Computed values

Crystal	Case	Theory	Remark	Final-state energy EFS measured from the neutral passivated site and gas-phase H₂ at infinite separation [eV]
Ga3≡N• dangling bond near the Si₃N₄/polar Al₀.₂₅Ga₀.₇₅N interfaces	0.9 Å into the Al0.25Ga0.75N from interface 2, the N face, (000-1), of Al0.25Ga0.75N against Si3N4, total charge 0, reaction: N-H + H′2 → N-H′ + HH′	HSE06 hybrid DFT	one path at one site in one model; an end point may not be fully relaxed; the path dips below its end; not checked against measurements	0.88
an N dangling bond (backed by three Ga) near the interface of Si3N4 on the polar faces of GaN	0.8 Å into the GaN from interface 2, the N face, (000-1), of GaN against Si3N4, total charge 0, reaction: N-H + H′2 → N-H′ + HH′	HSE06 hybrid DFT	one path at one site in one model; an end point may not be fully relaxed; not checked against measurements	0.43
a Si dangling bond (backed by two Si and one O) near the interface of HfO2 on Si(001)	0.6 Å into the Si from interface 2, the lower (001) face of Si against HfO2, total charge 0, reaction: Si-H + H′2 → Si-H′ + HH′	RPBE	one path at one site in one model; the products have a lower arrangement; the same calculation in HSE06 missed its lab check	1.23
a Ga dangling bond (backed by two As and one O) near the interface of Al2O3 on Ga-terminated GaAs(001)	0.8 Å into the GaAs from interface 1, the upper cation-terminated (001) face of GaAs against Al2O3, total charge 0, reaction: Ga-H + H′2 → Ga-H′ + HH′	HISS	one path at one site in one model; not checked against measurements	0.64